Simulation summary

Q: What does DFT-PBE give for Ge substituting for Al (site 2 of 2) in GaAl2N3 (space group P63mc) (1 in 16)?
A: The ΔE_sub is 4.48 eV.